We ran DFT-r2SCAN on La₂ZnScSe₅ (Cmc2₁) and found that its quadrupole coupling size (Sc) is 2.43 MHz and its highest NQR line (Sc) is 0.465 MHz. When VPdB (Cmcm) is calculated with DFT-r2SCAN, the quadrupole coupling size (Pd) is 60.8 MHz, the highest NQR line (Pd) is 18.2 MHz, the field gradient Vzz (B) is 0.16 ×10²¹ V/m², the field gradient's asymmetry (B) is 0.68, the quadrupole coupling size (B) is 0.152 MHz and the highest NQR line (B) is 0.082 MHz. When SrBi₂Mo₄O₁₆ (C2/c) is calculated with DFT-r2SCAN, the quadrupole coupling size (Bi) is 89.5 MHz and the highest NQR line (Bi) is 14.6 MHz. When HfNbSe₄ (C2/m) is calculated with r2SCAN+rVV10, the quadrupole coupling size (Nb) is 44.9 MHz and the highest NQR line (Nb) is 7.40 MHz. We ran r2SCAN+U on LaBiZnFeO₆ (Pc) and found that its quadrupole coupling size (Bi) is 136 MHz, its highest NQR line (Bi) is 20.8 MHz, its field gradient Vzz (Zn) is 11.4 ×10²¹ V/m², its field gradient's asymmetry (Zn) is 0.57, its quadrupole coupling size (Zn) is 33.7 MHz and its highest NQR line (Zn) is 9.57 MHz. We ran r2SCAN+rVV10 on RbCaBi (P4/nmm) and found that its quadrupole coupling size (Ca) is 1.39 MHz, its highest NQR line (Ca) is 0.297 MHz, its field gradient Vzz (Bi) is 9.52 ×10²¹ V/m², its field gradient's asymmetry (Bi) is 0.00, its quadrupole coupling size (Bi) is 97.1 MHz and its highest NQR line (Bi) is 16.2 MHz. When Ba2Mn3Sb2O2 (I4/mmm) is calculated with DFT-r2SCAN, the quadrupole coupling size (Sb) is 27.6 MHz, the highest NQR line (Sb) is 8.20 MHz, the field gradient Vzz (O) is 4.80 ×10²¹ V/m², the field gradient's asymmetry (O) is 0.58, the quadrupole coupling size (O) is 2.97 MHz and the highest NQR line (O) is 0.842 MHz. We ran DFT-r2SCAN on SrLaIrO₆ (P3̄1c) and found that its quadrupole coupling size (La) is 60.6 MHz, its highest NQR line (La) is 13.0 MHz, its field gradient Vzz (O) is 5.92 ×10²¹ V/m², its field gradient's asymmetry (O) is 0.46, its quadrupole coupling size (O) is 3.67 MHz and its highest NQR line (O) is 1.06 MHz.